First-principles data

When Hg$_{2}$MgTe$_{3}$ (P3m1) is calculated with AM05, the E$_{f}$ is -0.39 eV per atom.

When Hf$_{2}$Ni (Fm-3m) is calculated with vdW-DF-C09, the E$_{f}$ is 0.02 eV per atom.